DFT results

GGA-PBEsol predicts that Hg2Se3Zn (P3m1, trigonal) (at 4 GPa) has a unit-cell parameter a of 4.110 angstrom, a unit cell dimension c of 10.23 angstrom, a calculated density of 7.805 g/cc, an average nearest-neighbour interatomic distance of 2.491 angstrom, a smallest first-neighbour distance of mercury of 2.563 angstrom and a largest Hg–ligand distance in the first coordination shell of 2.589 angstrom. r2SCAN meta-GGA predicts that Al4Ge2LaNi (R-3m, rhombohedral) (biaxial ε∥ = +2%, (0001) plane) has a unit-cell parameter a of 4.205 angstrom, a unit cell dimension c of 31.44 angstrom, a calculated density of 4.665 g/cc, an average nearest-neighbour interatomic distance of 2.557 angstrom, a smallest first-neighbour distance of germanium of 2.610 angstrom and a largest Ge–ligand distance in the first coordination shell of 3.087 angstrom.